DFT results

| compound | case | functional | remark | result |
|---|---|---|---|---|
| low-density amorphous InGaZnO4 (5.53 g/cm³) | In atom (bonded to 5 O; 2.58 Å from the defect) at interstitial H (charge +1; as a hydroxyl; nearest metals In at 2.6 Å, In at 2.6 Å, In at 2.7 Å, Ga at 2.8 Å and Ga at 2.8 Å) | HSE06 on r2SCAN geometries | such values missed their lab check, which had only other elements; a learned potential made the glass; includes a lasting rearrangement of the glass | quadrupole coupling C_Q of ¹¹⁵In 341 MHz |
| α-cristobalite SiO2(101) with 4.9 single silanols per nm² | reaction O-Hf(NEtMe)(OH)2* + H2O → O-Hf(OH)3* + HNEtMe (co-reactant's ligand exchange; following O-H* + Hf(NEtMe)4 → O-Hf(NEtMe)3* + HNEtMe and then O-Hf(NEtMe)3* + H2O → O-Hf(NEtMe)2(OH)* + HNEtMe and then O-Hf(NEtMe)2(OH)* + H2O → O-Hf(NEtMe)(OH)2* + HNEtMe; the grafted Hf is bonded to one O and one OH of the surface), 1.63 nm² cell | rev-vdW-DF2//r2SCAN+rVV10 | not checked against measurements | adsorption energy before reaction (negative if bound) -0.61 eV; reaction energy (from the separated reactants to the separated products) -0.53 eV; reaction energy (from the separated reactants to the adsorbed products, before desorption) -1.50 eV; desorption energy of the gaseous product 0.96 eV |
| aminated (001)-oriented monoclinic HfO2 with surface densities of 3.8 nm⁻² for bridging NH2 and 3.8 nm⁻² for bridging OH | S atom (bonded to H and C, and to Hf of the surface; accepting an H bond from N) of intact adsorbed EtSH, coverage 0.95 per nm² | PBEsol ΔSCF on r2SCAN+rVV10 geometries | its lab check passed, but had no case like this; the surface is metastable, as it has a lower form | core-level S 2p3/2 binding energy (from the vacuum level of the adsorbate-free surface, calibrated to one measured line) 168.54 eV |
| bare Ru(0001) | reaction Ru(tmm)(CO)3 → C7H5O3Ru* + H* (by C-H scission; Ru(tmm)(CO)3 = tricarbonyl(trimethylenemethane)ruthenium) at a full inhibitor layer of acetylacetone (enol) (bound by Hacac → C5H7O2* + ½ H2; 2.5 per nm²), less one molecule per cell,, 1.57 nm² cell, gas at 10 Pa | transition-state theory on r2SCAN+rVV10 | not checked against measurements; from a constrained structure, not a true saddle; the rate leaves out the wait in a deeper state, so may be far too fast; the top may be a constrained point on the way into the layer; with estimated vibrations | log10 of the net rate per site in s⁻¹, ignoring competing reactions (150 °C) 4.2; log10 of the net rate per site in s⁻¹, ignoring competing reactions (250 °C) 4.2; log10 of the net rate per site in s⁻¹, ignoring competing reactions (350 °C) 4.0 |